Computed values

We ran DFT-r2SCAN on a neutral Si vacancy (site 3 of 6) in GeSi6 [R-3m] (42-atom cell) (remark: doubtful: a label or description may not fit the structure that was computed) and found that its average outward breathing displacement of the defect's nearest neighbours is -0.570 Å and its maximum change in position of a host atom is 1.956 Å. When a neutral La vacancy (next to 4 Cu and 3 Ir) in La4Ir3Cu [Pmm2] (32-atom cell) is calculated with DFT-r2SCAN, the average outward breathing displacement of the defect's nearest neighbours is 0.083 Å and the maximum change in position of a host atom is 0.443 Å. When a neutral C vacancy defect in LaY2AlC [P4/mmm] (cell size N_atoms = 40) is calculated with DFT-r2SCAN, the average outward breathing displacement of the defect's nearest neighbours is 0.075 Å and the maximum change in position of a host atom is 0.081 Å. When a neutral Fe vacancy in L12 Fe3Ni [Pm-3m] (32-atom cell) is calculated with DFT-r2SCAN, the average outward breathing displacement of the defect's nearest neighbours is -0.067 Å and the maximum change in position of a host atom is 0.128 Å.